Calculated properties

Calculations on half-Heusler ZrRhBi with r²SCAN yield a lattice constant a of 6.407 angstrom, a mass density of 10.18 g cm⁻³, an average nearest-neighbour interatomic distance of 2.774 angstrom and a mean Bi–neighbor distance (4 nearest neighbors) of 2.774 angstrom.

Calculations on NiCu₃In₂ [P3̄m1, no. 164] with r²SCAN yield a lattice constant a of 4.282 angstrom, a unit cell dimension c of 5.418 angstrom, a mass density of 9.244 g cm⁻³, an average nearest-neighbour interatomic distance of 2.618 angstrom, a shortest bond length from In to its first coordination sphere of 2.603 angstrom and a longest In–X distance (X = first-shell neighbor) of 3.171 angstrom.

Calculations on Ba₄AsP [P4/mmm, no. 123] with r²SCAN yield a lattice constant a of 5.495 angstrom, a unit cell dimension c of 7.750 angstrom, a mass density of 4.649 g cm⁻³ and an average nearest-neighbour interatomic distance of 3.344 angstrom.

With GGA-PBEsol, we obtain for Fe2Pt2Al [C2/m] a lattice constant a of 8.242 angstrom, a unit cell dimension b of 3.738 angstrom, a unit cell dimension c of 5.772 angstrom, a mass density of 13.15 g cm⁻³, an average nearest-neighbour interatomic distance of 2.564 angstrom and a mean Al–neighbor distance (12 nearest neighbors) of 2.664 angstrom.

With r²SCAN, we obtain for ZrV₅ [P2/m, no. 10] a lattice constant a of 4.457 angstrom, a unit cell dimension b of 3.077 angstrom, a unit cell dimension c of 6.865 angstrom, a mass density of 6.451 g cm⁻³, an average nearest-neighbour interatomic distance of 2.529 angstrom and a mean Zr–neighbor distance (14 nearest neighbors) of 2.921 angstrom.

With r²SCAN, we obtain for VMo₃N₄ [P6̄m2, no. 187] a lattice constant a of 2.812 angstrom, a unit cell dimension c of 11.23 angstrom, a mass density of 8.528 g cm⁻³, an average nearest-neighbour interatomic distance of 2.115 angstrom, a shortest bond length from Mo to its first coordination sphere of 2.121 angstrom and a longest Mo–X distance (X = first-shell neighbor) of 2.223 angstrom.

With r²SCAN, we obtain for YCoAl₂ [Cmcm, no. 63] a lattice constant a of 4.011 angstrom, a unit cell dimension b of 10.10 angstrom, a unit cell dimension c of 6.965 angstrom, a mass density of 4.750 g cm⁻³ and an average nearest-neighbour interatomic distance of 2.533 angstrom.

Calculations on Cd₃ZnSTe₃ [R3m, no. 160] with HSE yield a lattice constant a of 4.443 angstrom, a unit cell dimension c of 43.72 angstrom, a mass density of 5.448 g cm⁻³, an average nearest-neighbour interatomic distance of 2.667 angstrom, a shortest bond length from S to its first coordination sphere of 2.543 angstrom and a longest S–X distance (X = first-shell neighbor) of 2.655 angstrom.